Computed values

MnFe3Co3 (Fmm2, no. 42) (uniaxial strain ∥ [010]: -1.2%) was studied in MACE-MPA-0 (machine-learned potential), where its strain-induced change in total energy equals 1.067 meV atom⁻¹ and its uniaxial stress (tension positive) equals -2.397 GPa.
C4Cl3CoO4Si (R3) (+0.75% uniaxial strain along [11-20]) was studied in CHGNet 0.3.0+D3(BJ) (machine-learned potential), where its volume equals 18.8 A^3/atom.
NbSn2 (Fddd, no. 70) (-0.8% biaxial strain parallel to (001)) was studied in DFT (PBEsol), where its electronic DOS in a window of about ±0.4 eV centered on the Fermi energy equals 0.527 states/eV per atom, its strain-induced change in total energy equals 2.135 meV atom⁻¹ and its mean in-plane stress σ∥ (positive = tensile) equals -1.823 GPa.
ordered Mg0.5Zn0.5GaAlO4 (Imm2, no. 44) was studied in r²SCAN+D4 (remark: doubtful), where its hole effective mass mh* harmonically averaged over directions equals 2.232 m_e.
Within hybrid DFT (HSE06), Lu2S2Te (Immm, no. 71) (cell parameters taken from Y2S2Te) is found to have a mean nearest-neighbor separation of 2.774 Å and an average of the 6 shortest interatomic distances from the Lu site of 2.833 Å.
Within DFT (PBEsol), D022 VPt3 ((001) biaxial strain, ε∥ = +2.4%, ε⊥ = 0) is found to have a mean nearest-neighbor separation of 2.771 Å, a min. Pt–1NN distance of 2.771 Å and a longest Pt bond length in the first coordination shell of 2.780 Å.
Within PET-OMat-S (machine-learned potential), Hf5WCo4 (P4/mmm, no. 123) is found to have a lowest q = 0 optical phonon frequency ν_opt (minus sign if imaginary) of 40.17 1/cm.
FeAlGe (P4/nmm, no. 129) was studied in hybrid DFT (HSE06), where its K0 equals 150 GPa.
Within hybrid DFT (HSE06), ScZr2Au3Al3 (Amm2, no. 38) (+1% biaxial strain parallel to (001)) is found to have a theoretical band gap of 0.00 eV.
Hf2NbGe2 (P4/mbm) was studied in hybrid DFT (HSE06), where its formation enthalpy equals -0.79 eV/atom.
MnAl (Pm-3m, no. 221) (+1.6% biaxial strain parallel to (001)) was studied in DFT (PBEsol), where its volume equals 12.4 A^3/atom.
Within MVS, CBrN (R3m) is found to have a theoretical direct band gap of 6.191 eV.